Computed values

- SbAsTe3 in Pnma: r2SCAN+rVV10 CBM effective mass 0.25 m0
- BaPtAg2In4 in R-3m: r²SCAN Ag–In nearest-neighbor distance 2.77 Å, Pt–In nearest-neighbor distance 2.87 Å, Ba–In nearest-neighbor distance 3.57 Å
- Er2Mg3Ru in P4/mmm: r²SCAN bulk modulus K 54 GPa
- C6H14Ge3N2O6 in #18: r2SCAN+rVV10 in-plane electron mass 0.65 m0, electron effective mass for density of states calculations 1.3 m0, effective density of states in the conduction band at 300 K 3.8e+19 cm^-3, energy separation between the two lowest conduction bands 0.21 eV, hole eff. mass 9.6 m0, in-plane hole effective mass m*_h,∥ 6.5 m0
- Na2TiSb2S6 in #12: r²SCAN mean atomic volume 23 Å³/atom
- Sc4Pt3Ge in R-3m: r²SCAN V_zz at the Ge nucleus -2.10 ×10²¹ V/m², η of the EFG at Ge 0.00, magnitude of e²qQ/h at the Ge site 9.94 MHz, frequency of the uppermost Ge NQR line 1.66 MHz
- Ca2CuRuO6 in #14: r2SCAN shifted to the HSE06 gap theoretical blueshift of the absorption onset from the bandgap 0.35 eV, lowest photon energy with direct absorption coefficient α_dir ≥ 10 μm⁻¹ 1.50 eV, direct contribution to the absorption coefficient at 589 nm 44 per μm, ideal solar cell efficiency for a 0.5 μm thick absorber with direct absorption only 22.4 %
- C8H8I2NO2Rh in #2: r2SCAN+rVV10 V_zz at the N nucleus -2.15 ×10²¹ V/m², η of the EFG at N 0.07, magnitude of e²qQ/h at the N site 1.06 MHz, frequency of the uppermost N NQR line 0.815 MHz, V_zz at the Rh nucleus -0.79 ×10²¹ V/m², η of the EFG at Rh 0.26
- Y2CoRhB2N2 in #115: r²SCAN B–N nearest-neighbor distance 1.50 Å, Co–B nearest-neighbor distance 2.13 Å, Rh–B nearest-neighbor distance 2.13 Å, Y–N nearest-neighbor distance 2.33 Å
- C14H12O2Se in #15: r2SCAN+rVV10 formation energy from the elements -0.1 eV/atom
- vacancy-ordered double perovskite Cs2TeCl6: r2SCAN+rVV10 formation energy from the elements -1.6 eV/atom
- Ag3Au4Ga4 in #2: r²SCAN density of states at the Fermi energy 0.29 per eV per atom
- CrAg3Au12 in #123: r²SCAN number of electrons in occupied 3d states per Cr atom 5.0, E_F-referenced center of mass of the occupied Cr 3d partial DOS -1.46 eV, number of electrons in occupied 4d states per Ag atom 9.9, E_F-referenced center of mass of the occupied Ag 4d partial DOS -4.58 eV, number of electrons in occupied 5d states per Au atom 9.8, E_F-referenced center of mass of the occupied Au 5d partial DOS -4.40 eV
- polar Dion–Jacobson phase CsNdNb2O7: r²SCAN Pugh's ratio B/G 1.84, longitudinal wave speed c_L 4.77 km s⁻¹, shear sound velocity 2.68 km s⁻¹, average sound velocity 2.98 km s⁻¹, θ_D 357 K, κ_L,min 0.91 W m-1 K-1
- Sc3Zn in #71: r²SCAN imaginary part of the interband dielectric function at 3 eV 11, imaginary part of the interband dielectric function at 5 eV 4.5
- HoCo12B6 in #166: r²SCAN site-projected moment m(Ho), neglecting 4f moments -0.09 μ_B, site-projected moment m(B), neglecting 4f moments -0.06 μ_B
- Ni4AlSi2 in #11: r²SCAN plasma frequency 3.66 eV, root-mean-square Fermi velocity 3.81 ×10⁵ m/s, product of resistivity and mean free path 15.2 ×10⁻¹⁶ Ω m², lowest free-carrier plasma energy 2.96 eV, maximum Drude plasma frequency 4.56 eV, product of resistivity and electron mean free path along the most favourable axis 10.5 ×10⁻¹⁶ Ω m²
- CrCoIr6 in #123: r²SCAN density of states at the Fermi energy 0.77 per eV per atom
- TiV2Ir9 in #123: r²SCAN shear modulus G 220 GPa, Young's modulus E 542 GPa, lateral contraction ratio ν 0.23, calculated density 18.6 g/cm³, bulk modulus under hydrostatic loading 338 GPa, universal anisotropy index A^U 0.39
- La3Au3Bi4 in #220: r2SCAN + SOC hole-band spin splitting 23 meV, conduction-band spin splitting 0.00 meV
- Ni4O(PO4)2 in #14: r2SCAN+U net spin moment 0.3 μ_B/atom
- CaCuTeO5 in C2/c: r2SCAN+U number of electrons in occupied 3d states per Cu atom 9.2, occupied Cu 3d band center relative to the valence band maximum -3.25 eV, number of electrons in occupied 5s states per Te atom 0.7, occupied Te 5s band center relative to the valence band maximum -9.75 eV, number of electrons in occupied 5p states per Te atom 1.2, occupied Te 5p band center relative to the valence band maximum -5.65 eV
- Ca2CoCu3Ge4 in #115: r²SCAN number of electrons in occupied 4p states per Ge atom 3.4, E_F-referenced center of mass of the occupied Ge 4p partial DOS -3.15 eV
- La2Cu3Al in #194: r²SCAN density of states at the Fermi energy 0.41 per eV per atom
- Na2VO2(PO4) in P21/c: r²SCAN average volume of sodium atoms by Bader partitioning 9.1 Å^3, average volume of vanadium atoms by Bader partitioning 7.1 Å^3, average volume of phosphorus atoms by Bader partitioning 2.9 Å^3, average volume of oxygen atoms by Bader partitioning 17.4 Å^3
- ScZn3 in #63: r²SCAN average volume of scandium atoms by Bader partitioning 12.0 Å^3, average volume of zinc atoms by Bader partitioning 17.6 Å^3
- SrLa2H8 in #71: HSE theoretical smallest direct gap 2.92 eV, theoretical E_g (with SOC) 2.13 eV
- KTcP in #129: r2SCAN+rVV10 mean interband ε″ (800–2500 nm) 15
- Fr2Ga2As2O7 in #44: HSE theoretical bandgap 4.8 eV
- RbBaInBr6 in #163: r2SCAN+rVV10 V_zz at the Rb nucleus 0.96 ×10²¹ V/m², η of the EFG at Rb 0.00, magnitude of e²qQ/h at the Rb site 3.10 MHz, frequency of the uppermost Rb NQR line 1.55 MHz, V_zz at the Ba nucleus 6.40 ×10²¹ V/m², η of the EFG at Ba 0.00
- LaPdAu in #189: r²SCAN lanthanum 5d density of states at the Fermi energy per eV per lanthanum atom 0.74, lanthanum 4f density of states at the Fermi energy per eV per lanthanum atom 0.076, palladium 4d density of states at the Fermi energy per eV per palladium atom 0.10, gold 5d density of states at the Fermi energy per eV per gold atom 0.056
- CsNiGaF6 in #149: r2SCAN+U shifted to the HSE06 gap lowest photon energy with direct absorption coefficient α_dir ≥ 1 μm⁻¹ 6.59 eV, theoretical blueshift of the absorption onset from the bandgap 0.12 eV, lowest photon energy with direct absorption coefficient α_dir ≥ 10 μm⁻¹ 8.18 eV, direct contribution to the absorption coefficient at 589 nm 0.00 per μm, ideal solar cell efficiency for a 0.5 μm thick absorber with direct absorption only 0.0 %